{"compound": "HfO4Sn", "space_group": "P21/m, #11", "method": "PBEsol+U", "theoretical band gap [eV]": 2.88}